Simulation summary

r2SCAN run on PtPd3La2Sb4 (P-4m2) finished: σ_abs/V for a small spherical nanoparticle in water at λ = 400–700 nm = 18 μm²/μm³, σ_abs/V for a small spherical nanoparticle in water at λ = 700–1350 nm = 7.6 μm²/μm³
r2SCAN run on MgCa3S4 (P4/mmm) finished: electric field gradient Vzz at Mg = -0.82 ×10²¹ V/m², EFG asymmetry parameter η at the Mg site = 0.00, Mg quadrupolar coupling constant CQ (absolute value) = 3.95 MHz, highest-frequency Mg NQR line = 1.19 MHz